First-principles data

| Formula | Symmetry | Functional | Remark | ΔH<sub>mix</sub> relative to Nb<sub>2</sub>TiSnS<sub>8</sub> (P-1) and Ta<sub>2</sub>TiSnS<sub>8</sub> (P-1) [meV atom⁻¹] |
|---|---|---|---|---|
| TaNbTiSnS<sub>8</sub> | P-1 | rev-vdW-DF2 | doubtful: the cell and its end members may not have kept one structure | -1.127 |